Computed values

r2SCAN gives MnNdAsO (P4/nmm) a volume per atom of 18.5 Å^3/atom.

r2SCAN+U predicts that VCoCa<sub>2</sub>O<sub>6</sub> (P2<sub>1</sub>/m) has an E<sub>form</sub> of -2.53 eV per atom.

r2SCAN+rVV10 predicts that C<sub>20</sub>H<sub>22</sub>F<sub>6</sub>S<sub>2</sub>Sb (P-1) has a mean Bader effective charge Q<sub>B</sub> of C of -0.03 e, a mean Bader effective charge Q<sub>B</sub> of Sb of 3.39 e, a mean Bader effective charge Q<sub>B</sub> of H of 0.04 e, a mean Bader effective charge Q<sub>B</sub> of S of 0.37 e and a mean Bader effective charge Q<sub>B</sub> of F of -0.73 e.

HSE06 gives LiNbO3-type NiPbO<sub>3</sub> a theoretical direct band gap of 1.19 eV and a theoretical E<sub>gap</sub> with SO coupling of 1.03 eV.

r2SCAN+U+rVV10 predicts that ScMnCl<sub>6</sub> (C2) has a CBM effective mass of 3.00 m₀.

r2SCAN gives In<sub>5</sub>IrTh (P4/mmm) a theoretical E<sub>gap</sub> with SO coupling of 0.00 eV.

r2SCAN gives Ga<sub>4</sub>Mg<sub>3</sub> (Immm) a CIE 1976 lightness of 93, an a* value of -2, a CIELAB b* (+ yellow, − blue) of -1 and a chroma in the CIE L*a*b* colour space of 2.

r2SCAN+U gives Sr(VO)2(AsO4)2 (P212121) an E<sub>form</sub> of -2.22 eV per atom.